We ran DFT (PBEsol) on Si2CGe [P3m1] and found that its density of states within about 0.4 eV of the Fermi level is 0.239 states/eV per atom.
We ran DFT (PBEsol) on Si2GeN4(010) [P21/m] (6.0 Å thick film) and found that its electron affinity is 4.84 eV.
When Mn3FeRu2As3 [Amm2] is calculated with DFT (PBE), the density is 8.370 g/cm³, the mean distance to the nearest neighbour is 2.478 Å, the lattice constant a is 3.553 Å, the lattice constant b is 11.27 Å, the lattice constant c is 6.415 Å and the mean distance from Fe to its 4 nearest neighbours is 2.409 Å.
When Sn3SeTe2(010) [C2/m] (6.6 Å thick film) is calculated with DFT (PBEsol), the calculated band gap is 0.00 eV.
When the (100) surface of BaZnAsF [P4/nmm] (4.2 Å film) is calculated with DFT (PBE) (remark: doubtful: it includes the strain energy of another functional's geometry), the surface energy is 0.56 J/m².
When the (100) surface of InGa2As3 [I-4m2] (6.2 Å film) is calculated with RPBE, the calculated band gap is 0.39 eV.
When GaAlSb2 [P-4m2] is calculated with PET-OMat-S (machine-learned potential), the bulk modulus is 48 GPa.
When hcp iron(0001) (15.4 Å thick film) is calculated with DFT (PBE) (remark: doubtful), the calculated band gap is 0.00 eV. In experiments on bulk Fe (Im-3m), the band gap is 0 eV (a metal, no gap).
When Ga2GeSiO7(010) [Cm] (12.4 Å thick film) is calculated with HSE06@PBE, the calculated band gap is 4.53 eV.
We ran MACE-MPA-0 (machine-learned potential) on neutral V_{O} (next to 1 Ga and 2 Ge) in alpha-Ga4GeO8 (vs. pure elements, 26 atoms/cell) and found that its formation energy is 4.48 eV.
When the (11-20) surface of BaSrGa3Al [P3m1] (6.6 Å film) is calculated with DFT-LDA, the density of states within about 0.2 eV of the Fermi level is 0.688 states/eV per atom.
We ran DFT-LDA on the (001) surface of FeB [Pnma] (4.0 Å film) and found that its magnetic moment is 1.00 μB per atom.
When neutral V_{Sn} (site 2 of 4) in SnGe [P3m1] (cell size N_atoms = 32) is calculated with DFT (PBE), the density of states within about 0.4 eV of the Fermi level is 0.307 states/eV per atom.
When Cd2ZnSSe2(010) [Cm] (8.4 Å thick film) is calculated with HSE06@PBE, the calculated smallest direct gap is 2.428 eV.
When a sheet of NbSSe [R3m] (2 layers) is calculated with PBE+D3(BJ), the mean distance to the nearest neighbour is 2.509 Å, the height between the outermost atoms is 9.364 Å and the mean spacing of the layers is 6.117 Å.
We ran DFT (PBE) on HZO [P21/c] and found that its calculated band gap is 3.77 eV.